First-principles data

| Crystal | Case | Method | Remark | Result |
|---|---|---|---|---|
| GaN(0001) with three OH and one H₂O per four surface Ga atoms (one adsorbate on each) | band of the O-H stretch of weakly hydrogen-bonded OH bonded to Ga (5 modes per cell), A_cell = 1.0 nm² | DFT (PBEsol) | not checked against measurements; the slab has an unscreened polarization field | out-of-plane IR intensity per cell 26 km/mol |
| Rh(acac)(cod) adsorbed on Rh(111) precovered with 5.7 NH per nm² | 1.57 nm² cell, acac: acetylacetonate, cod: 1,5-cyclooctadiene | r2SCAN+rVV10//rev-vdW-DF2 | the same calculation in rev-vdW-DF2 missed its lab check on clean surfaces; the slab's lower magnetic state isn't used | chemisorption or physisorption energy (negative if bound) -1.57 eV |
| α-cristobalite SiO2(101) with 4.9 single silanols per nm² | N atom (in C12H31MoN4; bonded to 2 C and Mo; N-C 1.45 Å, N-Mo 1.97 Å) of the adsorbed product of the step O-H* + Mo(NtBu)2(NMe2)2 → O-Mo(NtBu)(NHtBu)(NMe2)2*, coverage 0.61 per nm² | HSE06 ΔSCF on r2SCAN+rVV10 geometries | not checked against measurements; the product may have lower forms | core-level N 1s binding-energy shift (relative to N bonded to 2 C and Mo in gaseous Mo(NtBu)2(NMe2)2) 0.35 eV |
| gaseous CO(OH)2 | name: carbonic acid | r2SCAN-D4//ωB97X-D3(BJ) | - | IE_ad 10.89 eV |
| fcc Ir(111) / ≈10 Å melt-quenched a-Ta₃SiN₂ / fcc Ir(111) | lowest-energy configuration among 3 small samples, ordered bottom → top, parallel close-packed directions, leads aligned to each other | r2SCAN meta-GGA | a learned potential made the glass | electrons lost per unit area by the lower Ir (Bader analysis, negative if gained) -7.7 e/nm²; net Bader charge per unit area of the Ta₃SiN₂ 14.8 e/nm²; upper iridium net Bader charge per unit area -7.1 e/nm² |
| gaseous NbF2⁻ | triplet, anion of: niobium difluoride | ωB97X-D3(BJ) | - | ω_harm (mode 1 of 4, numbered by increasing wavenumber) 60 1/cm; ω_harm (mode 2 of 4, numbered by increasing wavenumber) 65 1/cm; ω_harm (mode 3 of 4, numbered by increasing wavenumber) 574 1/cm; ω_harm (mode 4 of 4, numbered by increasing wavenumber) 602 1/cm |
| bare NiAl(110) | W atom (in Cl4W; bonded to 4 Cl, and to Ni and Al of the surface) of reacted WCl6 (split into Cl4W (on Al and Ni) and 2 × Cl (on Al and Ni)), coverage 1.08 per nm² | PBEsol ΔSCF on r2SCAN+rVV10 geometries | its lab check passed, but had no case like this; its calibration, in a metal, may not carry over; other products may be lower; less sure for a transition metal in a compound | binding energy Eb of the tungsten 4f7/2 level with respect to the Fermi energy after calibration to one experimental line 31.92 eV |
| gaseous Ir(SiH3)(CO)⁻ | anion of: carbonyl(silyl)iridium | ωB97M-V//ωB97X-D3(BJ) | - | ground-state 2S + 1 value 2 |
| one Cs atom on free-standing monolayer 1H-WSe2 with two Se vacancies, one in each face and as close as they can be | - | HSE06+rVV10 on r2SCAN+rVV10 geometries | the same calculation in r2SCAN+rVV10 missed its lab check | binding energy at the global-minimum site with respect to the free atom, positive if bound 2.71 eV; ETS (through-sheet penetration, free atom = 0) 2.69 eV; relative energy of the deepest site (zero: adatom on pristine sheet) -1.29 eV; ETS for penetration vs. adatom on the pristine sheet 4.10 eV |
| (0001) face of beta-Si₃N₄ bearing 6.0 NH₂ and 6.0 NH species per square nanometre | Zr atom (in C4H14N3Zr; bonded to 3 N, and to 2 N of the surface) of the adsorbed product of the step N-Zr(NMe2)3* + NH3 → N-Zr(NH2)(NMe2)2* + HNMe2 (earlier: Zr(NMe2)4 binds at N-H and loses NMe2 as HNMe2), adsorbed at a surface density of 0.67 × 10¹⁴ per cm² | r2SCAN ΔSCF on r2SCAN+rVV10 geometries | not checked against measurements; the product may have lower forms; less sure for a transition metal in a compound | core-level Zr 3d5/2 binding-energy shift (relative to Zr bonded to 4 N in gaseous Zr(NMe2)4) -1.04 eV; initial-state part of the Zr 3d5/2 shift (relative to Zr bonded to 4 N in gaseous Zr(NMe2)4) -0.24 eV; final-state (screening) part of the Zr 3d5/2 shift (relative to Zr bonded to 4 N in gaseous Zr(NMe2)4) -0.80 eV |
| slab model of the monoclinic ZrO₂ (111) surface (P21/c, free-standing, 5 cation layers) | unpassivated | r2SCAN+rVV10 | not checked against measurements | mean bond distance from surface O to its 2 nearest-neighbor cations 2.01 Å; average net atomic charge (Bader) of surface oxygen with 2 cation neighbors -1.26 e; mean bond distance from surface O to its 3 nearest-neighbor cations 2.16 Å; average net atomic charge (Bader) of surface oxygen with 3 cation neighbors -1.34 e; mean bond distance from surface O to its 4 nearest-neighbor cations 2.22 Å; average net atomic charge (Bader) of surface oxygen with 4 cation neighbors -1.35 e |
| RuO₃* dissociation to RuO₂* + O* on Si/Ru(0001) with 15.7 Si atoms/nm² | lateral cell area: 1.02 nm² | harmonic transition-state theory on optB88-vdW//rev-vdW-DF2 | the same calculation in rev-vdW-DF2 missed its lab check on clean surfaces' barriers; the surface itself rearranges; an adsorbed state may be short-lived; the barrier may be far too high, as the path may not begin at the reactant's lowest pose; the layer is metastable; only an estimate, as no saddle converged | lg(k_fwd/s⁻¹) at 200 °C 7.0; lg(k_fwd/s⁻¹) at 300 °C 8.1; lg(k_fwd/s⁻¹) at 400 °C 8.9 |
| Mo(C₂H₄)F₄* → MoF₄* + C₂H₄* on Mo(110) | - | optB88-vdW//rev-vdW-DF2 | this method puts whole depositions too far uphill | ΔrE for separately adsorbed species -0.50 eV |
| Ba-substituted perovskite SrTiO₃ (1 Ba on Sr sites per 8 formula units) | sp. gr. R3m, zero applied stress, pseudo-cubic basis with c ≥ b ≥ a | r2SCAN+rVV10 | not checked against measurements | unit cell parameter a 3.911 Å; b-axis lattice constant 3.911 Å; lattice parameter c 3.911 Å; unit-cell volume per formula unit (V/Z) 59.82 Å^3; average cation–anion–cation bond angle between linked octahedra 176.3 deg |
| tetragonal germanium dioxide | V_Ge, charge -1, spin 1/2, about Cs symmetry, nucleus: Ge with 6 O at 1.85 to 1.93 Å, 2.7 Å from the atom with the most spin | r2SCAN on HSE06 geometries | the state is in doubt | e²qQ/h of ⁷³Ge 11.4 MHz; local spin population from Voronoi analysis -0.001 electrons |
| methyl-terminated OSG (SiCOH) with Me/Si = 1.0 (Si₂₂C₂₂O₃₃H₆₆ cell) | reaction Si-O + HBr → Si-Br + H-O of one molecule with one Si-O bond, attack on Si bonded to 3 O and 1 C, cleaving one typical 1.63 Å bond to O that bridges 2 Si at 148° | r2SCAN on r2SCAN+rVV10 geometries | not checked against measurements; the glass is a bond-switching model | pre-reaction complex (PRC) formation energy from the free gas molecule and the empty glass host 0.05 eV |